Formula	Symmetry	Functional	Remark	ΔE_f [eV/atom]	measured
rhombohedral Co3Fe6Y2Lu	R-3m, #166	N12	doubtful: it includes the strain energy of another functional's geometry	-0.07	-
SrPb2Sn3Se9	C2	SG4	doubtful: it includes the strain energy of another functional's geometry	-0.47	-
monoclinic ZnRuO4	P2/c, #13	optPBE-vdW	doubtful: it includes the strain energy of another functional's geometry	-1.18	-
MgHfCuZn	F-43m	HSE06 hybrid DFT	doubtful: it includes the strain energy of another functional's geometry	-0.13	-
hexagonal Bi2FeZr3Sc3	P-62m, #189	DFT (PBEsol)	-	-0.43	-
tetragonal SnInAu2Ba	P4/nmm, #129	r2SCAN meta-GGA	-	-0.63	-
orthorhombic In4PAsSb2	Amm2, #38	WC	-	-0.10	-
orthorhombic Pd3LiSr3	Cmcm, #63	r2SCAN meta-GGA	-	-0.55	-
InCrBF6	P1	OFR2	doubtful: it includes the strain energy of another functional's geometry	-2.32	-
monoclinic Hg4Mg2S2Te3Se	Cm, #8	DFT (PBEsol)	-	-0.48	-
tetragonal Ga4Cr2Sc	I4/mmm, #139	r²SCAN+rVV10	doubtful: it includes the strain energy of another functional's geometry	-0.25	-
Y6C2N	C2/m	HSE06 hybrid DFT	doubtful: it includes the strain energy of another functional's geometry	-0.68	-
trigonal Ti3ZrC2Se2	P3m1, #156	DFT (PBEsol)	-	-1.20	-
tetragonal AlTlAg2S4	I-4, #82	HSE06 hybrid DFT	-	-0.54	-
cubic PtNiFe6N2	Fm-3m, #225	DFT-LDA	doubtful: it includes the strain energy of another functional's geometry	-0.30	-
trigonal TaHfSi2C4	P3m1, #156	rMS-RPBEl	doubtful: it includes the strain energy of another functional's geometry	-0.03	-
monoclinic Sn5Co2Lu2La2	Cm, #8	DFT-LDA	doubtful: it includes the strain energy of another functional's geometry	-0.58	-
orthorhombic NiPt3La3	Imm2, #44	r2SCAN meta-GGA	-	-1.03	-
monoclinic Ba5As2	C2/c, #15	DFT-LDA	doubtful: it includes the strain energy of another functional's geometry	-0.76	-
orthorhombic CaSeO4	Cmce, #64	SevenNet-0 (machine-learned potential)	-	-1.68	CaSeO4 (phase not stated): formation enthalpy = -1120 kJ/mol, or -1.935 eV/atom
hexagonal SnV3Ta2	P63/mmc, #194	HSE06 hybrid DFT	-	-0.14	-
orthorhombic InAgS2	-	r2SCAN meta-GGA	-	-0.59	-
Hf4ZrSe10	C2/m	r²SCAN+D3(BJ)	-	-1.56	-
tetragonal Zn2MgSSe2	I-4m2, #119	DFT (PBEsol)	-	-0.88	-